Simulation summary

The point defect Cd_Li (site 2 of 2) in PbCaLi2Cl6 (space group No. 146) (sublattice concentration 1/8) was studied in CAM-B3LYP (remark: doubtful), where its calculated maximum gap around the Fermi energy equals 3.747 eV.